Relaxed structures from a DFT study of Ni substituting for Si at the (112)[1-10] symmetric tilt grain boundary in C11b MoSi2

They can include metastable forms and reference structures, such as a clean host or a free molecule. Learned potentials proposed many of the starting structures, and made any amorphous part.

A slab (Mo56NiSi111), relaxed in r2SCAN with the first 20 atoms held:
168
Lattice="9.056 0 0 4.528 9.0347 0 0 0 40.27" pbc="T T F"
Si 5.659 2.78 17.809
Si 10.187 2.78 17.809
Si 5.659 7.297 17.809
Si 10.187 7.297 17.809
Si 3.395 4.061 18.023
Si 7.923 4.061 18.023
Si 7.923 8.578 18.023
Si 12.451 8.578 18.023
Mo 1.131 0.563 19.155
Mo 5.659 0.563 19.155
Mo 5.659 5.081 19.155
Mo 10.187 5.081 19.155
Si 3.395 4.065 20.284
Si 7.923 4.065 20.284
Si 7.923 8.582 20.284
Si 12.451 8.582 20.284
Si 5.659 2.782 20.499
Si 10.187 2.782 20.499
Si 5.659 7.3 20.499
Si 10.187 7.3 20.499
Si 7.882 6.941 6.312
Si 3.495 2.21 6.386
Si 7.937 2.189 6.468
Si 3.383 6.603 6.482
Ni 2.239 0.395 6.607
Mo 5.695 2.846 7.291
Mo 10.194 2.806 7.293
Mo 5.615 7.285 7.26
Mo 10.195 7.323 7.278
Si 3.397 3.99 7.917
Si 7.956 4.002 7.935
Si 12.433 8.472 7.929
Si 8.102 8.505 8.043
Si 5.712 0.628 8.411
Si 10.189 5.119 8.401
Si 1.041 0.585 8.48
Si 5.673 5.099 8.457
Mo 3.41 1.739 9.185
Mo 7.931 1.732 9.194
Mo 3.393 6.239 9.193
Mo 7.918 6.263 9.184
Si 5.653 2.85 9.804
Si 10.196 2.855 9.8
Si 5.654 7.357 9.788
Si 10.197 7.36 9.801
Si 3.401 3.993 10.471
Si 7.924 3.995 10.475
Si 7.912 8.513 10.495
Si 12.445 8.505 10.476
Mo 1.128 0.599 11.127
Mo 5.66 0.603 11.131
Mo 5.663 5.116 11.135
Mo 10.185 5.118 11.128
Si 3.392 1.73 11.756
Si 7.921 1.727 11.762
Si 3.395 6.239 11.764
Si 7.924 6.243 11.754
Si 5.66 2.869 12.447
Si 10.186 2.867 12.448
Si 5.658 7.383 12.448
Si 10.186 7.386 12.447
Mo 3.393 3.997 13.073
Mo 7.925 3.997 13.074
Mo 7.922 8.515 13.074
Mo 12.452 8.514 13.072
Si 1.13 0.597 13.731
Si 5.659 0.598 13.728
Si 5.659 5.114 13.732
Si 10.187 5.115 13.728
Si 3.395 1.743 14.411
Si 7.923 1.743 14.411
Si 3.395 6.26 14.412
Si 7.923 6.261 14.411
Mo 5.658 2.866 15.064
Mo 10.187 2.866 15.063
Mo 5.659 7.384 15.063
Mo 10.187 7.384 15.063
Si 3.394 4.001 15.598
Si 7.923 4.001 15.598
Si 7.923 8.519 15.599
Si 12.45 8.518 15.598
Si 1.131 0.605 16.403
Si 5.659 0.604 16.402
Si 5.659 5.122 16.403
Si 10.187 5.122 16.402
Mo 3.395 1.739 16.954
Mo 7.923 1.739 16.954
Mo 3.395 6.256 16.954
Mo 7.923 6.256 16.954
Mo 3.395 1.741 21.354
Mo 7.923 1.741 21.354
Mo 3.395 6.259 21.354
Mo 7.923 6.259 21.354
Si 1.131 0.606 21.904
Si 5.659 0.606 21.904
Si 5.659 5.124 21.904
Si 10.187 5.124 21.903
Si 3.395 4.004 22.709
Si 7.923 4.004 22.709
Si 7.923 8.521 22.71
Si 12.451 8.521 22.71
Mo 5.659 2.868 23.244
Mo 10.187 2.868 23.243
Mo 5.659 7.386 23.244
Mo 10.187 7.385 23.244
Si 3.395 1.747 23.897
Si 7.923 1.747 23.897
Si 3.395 6.265 23.897
Si 7.922 6.265 23.897
Si 1.131 0.6 24.575
Si 5.659 0.599 24.573
Si 5.659 5.118 24.573
Si 10.187 5.118 24.574
Mo 3.395 4 25.236
Mo 7.922 4 25.236
Mo 7.923 8.517 25.237
Mo 12.45 8.517 25.237
Si 5.659 2.878 25.861
Si 10.187 2.877 25.859
Si 5.659 7.394 25.864
Si 10.187 7.394 25.86
Si 3.395 1.73 26.545
Si 7.923 1.73 26.545
Si 3.395 6.247 26.547
Si 7.922 6.247 26.547
Mo 1.131 0.609 27.172
Mo 5.659 0.607 27.174
Mo 5.659 5.127 27.172
Mo 10.187 5.128 27.173
Si 3.395 4.004 27.84
Si 7.922 4.004 27.84
Si 7.92 8.519 27.839
Si 12.453 8.519 27.839
Si 5.659 2.855 28.502
Si 10.187 2.853 28.492
Si 5.659 7.375 28.518
Si 10.187 7.369 28.502
Mo 3.399 1.732 29.132
Mo 7.919 1.733 29.132
Mo 3.392 6.248 29.14
Mo 7.925 6.248 29.139
Si 1.131 0.617 29.819
Si 5.659 0.604 29.789
Si 5.659 5.122 29.788
Si 10.187 5.127 29.8
Si 3.395 3.982 30.468
Si 7.923 3.982 30.468
Si 7.921 8.498 30.465
Si 12.453 8.498 30.465
Mo 5.659 2.865 31.077
Mo 10.187 2.865 31.052
Mo 5.659 7.389 31.051
Mo 10.187 7.374 31.077
Si 3.363 1.723 31.835
Si 7.954 1.723 31.835
Si 3.406 6.257 31.848
Si 7.912 6.257 31.847
Si 5.659 0.594 32.315
Si 5.659 5.135 32.336
Si 1.131 0.548 32.412
Si 10.187 5.109 32.367
Mo 3.386 3.929 32.973
Mo 7.931 3.929 32.973
Mo 7.941 8.493 32.959
Mo 12.432 8.494 32.959
Si 10.186 3.083 33.667
Si 10.187 7.753 33.742
Si 5.659 3.28 33.766
